tetragonal AuBr6Cs2Cu in I4/mmm | HSE06 | calculated smallest valence-to-conduction band separation at the same k-point 0.92 eV